Simulation summary

Compound  System  Functional  Remark  -1/-2 trap level above the valence band edge of amorphous Si₃N₄ [eV]  E_CBM(a-Si₃N₄) − ε(-1/-2) [eV]  -1/-2 trap level above the valence band edge of amorphous SiO₂ [eV]  E_CBM(a-SiO₂) − ε(-1/-2) [eV]  -2/-3 trap level above the valence band edge of amorphous Si₃N₄ [eV]  E_CBM(a-Si₃N₄) − ε(-2/-3) [eV]
N vacancy near the interface of SiO2 on Si3N4 (model 2)  a-Si₃N₄ side, 6.3 Å from interface 2, site with 3 Si nearest neighbors  DFT-HSE06  one site in one model; a metastable level; the glass itself may hold the carrier; the defect moves or rebonds away from this site; not converged with the cell's size; this method missed its lab check  4.23  0.22  6.83  0.64  3.96  0.48